We ran PBE+D4 on In5As3Sb2 (Imm2) (remark: doubtful: it includes the strain energy of another functional's geometry) and found that its heat of formation is -0.09 eV per atom.
When ordered In0.8Ga0.2P (No. 44) is calculated with PET-OMAD-S (machine-learned potential), the heat of formation is -0.23 eV per atom.
We ran rev-vdW-DF2 on In2TeO3 (No. 28) and found that its heat of formation is -0.95 eV per atom.
We ran PBE on BAl3N4 (No. 156) and found that its heat of formation is -1.12 eV per atom.
When iron nickel oxide (FeNiO2) (No. 156) is calculated with AM05 (remark: doubtful: it includes the strain energy of another functional's geometry), the heat of formation is -0.63 eV per atom.
We ran MACE-MPA-0 (machine-learned potential) on a two-dimensional crystal of lanthanum niobium selenide (LaNbSe6) (remark: doubtful) and found that its heat of formation is -0.88 eV per atom.
We ran PBEsol on MoSiC2 (P63mc) and found that its heat of formation is 0.31 eV per atom.
We ran LDA on ordered Hf0.5Ti0.5N (No. 123) and found that its heat of formation is -2.11 eV per atom.
When zirconium titanium platinum silicide (ZrTi2PtSi4) (No. 6) is calculated with PBE (remark: doubtful: it includes the strain energy of another functional's geometry), the heat of formation is -0.60 eV per atom.
We ran LDA on GaB3N2P2 (No. 156) (remark: doubtful: it includes the strain energy of another functional's geometry) and found that its heat of formation is 0.05 eV per atom.
We ran PBE on ordered CoGe0.25Si0.75 (No. 146) (remark: doubtful: it includes the strain energy of another functional's geometry) and found that its heat of formation is -0.48 eV per atom.
We ran PBE+U on copper iron fluoride (CuFeF3) (No. 14) and found that its heat of formation is -1.96 eV per atom.
We ran PBEsol on monoclinic ZrO2 (P21/c) (remark: doubtful) and found that its heat of formation is -3.55 eV per atom. In the lab, it shows a formation enthalpy of -1100.6 kJ/mol (monoclinic, 298 K).
When NbReS2Se2 (No. 187) is calculated with r2SCAN+D3(BJ), the heat of formation is -0.76 eV per atom.
We ran r2SCAN on zirconium cobalt nickel silicide (Zr3CoNi4Si4) (No. 6) and found that its heat of formation is -0.73 eV per atom.
When GeSiO4 (P3) (P3 order with 50% unlike pairs) is calculated with LAK (remark: doubtful: it includes the strain energy of another functional's geometry), the heat of formation is -2.42 eV per atom.
We ran PBEsol on ordered Sn0.75Ge0.25Se (No. 74) and found that its heat of formation is -0.37 eV per atom.
When ZrPdTe2S2 (No. 10) is calculated with PBEsol, the heat of formation is -0.66 eV per atom.
We ran revPBE on ordered TlCl0.5I0.5 (No. 38) (remark: doubtful: it includes the strain energy of another functional's geometry) and found that its heat of formation is -0.80 eV per atom.
We ran PBE on barium indium aluminum oxide (BaInAlO4) (No. 160) (remark: doubtful: it includes the strain energy of another functional's geometry) and found that its heat of formation is -2.06 eV per atom.
When ordered Sn0.5Ge0.25Si0.25O2 (No. 5) is calculated with PBEsol, the heat of formation is -1.82 eV per atom.
We ran PBEsol on ordered Sc0.4In0.4Ga0.2N (No. 8) and found that its heat of formation is -0.73 eV per atom.
When Au2Ag3In5Sn2 intermetallic (No. 8) is calculated with vdW-DF-C09 (remark: doubtful: it includes the strain energy of another functional's geometry), the heat of formation is 0.03 eV per atom.
When barium sodium ruthenium oxide (Ba2NaRuO6) (No. 225) is calculated with SevenNet-0 (machine-learned potential), the heat of formation is -1.85 eV per atom.